DFT results

1. Li<sub>3</sub>Ti<sub>3</sub>O<sub>7</sub> (No. 146): r²SCAN calculated E<sub>g</sub> (direct) 0.31 eV
2. MnBe<sub>4</sub>Si (No. 216): r²SCAN site magnetic moment (max.) 1.67 μB, magnetization 0.00 T, unsigned degree of spin polarisation at E<sub>F</sub> 0.0 %, energy gain of the FM state over the most stable alternative spin configuration -77 meV per magnetic atom
3. CrSi2-type tantalum digermanide: r²SCAN E<sub>f</sub> -0.20 eV per atom
4. sodium oxide (No. 189): r²SCAN magnetization M 0.00 Bohr magnetons per atom
5. Re<sub>6</sub>BeB<sub>2</sub> (No. 180): r²SCAN bulk modulus K 379 GPa
6. TlNbF<sub>6</sub> (No. 148): r²SCAN crystal density 5.27 g/cm^3, decomposition energy (negative if stable) -46 meV atom⁻¹, atomization energy per atom 4.82 eV per atom
7. AlHSe (No. 62): r²SCAN+rVV10 volume per atom 18.2 Å^3/atom
8. CeIr<sub>2</sub>B<sub>2</sub> (No. 70): GGA-PBEsol f-electron excitation energy to the unoccupied bands in the Hubbard-I approximation 1.6 eV
9. TlAuS<sub>2</sub> (No. 127): HSE calculated E<sub>g</sub> (direct) 1.27 eV
10. antifluorite diberyllium boride: r²SCAN crystal density 2.01 g/cm^3, decomposition energy (negative if stable) 106 meV atom⁻¹, atomization energy per atom 4.54 eV per atom, total density of states (TDOS) at E<sub>F</sub> 0.24 per eV per atom [measured: density 1.9 g/cm³ (X-ray density)]
11. Li<sub>3</sub>B<sub>2</sub>I (No. 194): r²SCAN magnetization M 0.04 Bohr magnetons per atom
12. Ca<sub>2</sub>ThSi<sub>6</sub> (No. 164): r²SCAN magnetization M 0.00 Bohr magnetons per atom
13. K4RbCl5 (No. 83): r²SCAN+rVV10 E<sub>f</sub> -2.26 eV per atom
14. Cm<sub>2</sub>O<sub>2</sub>(CN<sub>2</sub>) (No. 164): r²SCAN calculated bandgap energy 3.42 eV
15. Ca<sub>5</sub>Bi<sub>3</sub>Br (No. 193): r²SCAN crystal density 5.52 g/cm^3, decomposition energy (negative if stable) -52 meV atom⁻¹, atomization energy per atom 3.37 eV per atom
16. TcCl<sub>2</sub>F<sub>2</sub> (No. 113): HSE calculated bandgap energy 2.82 eV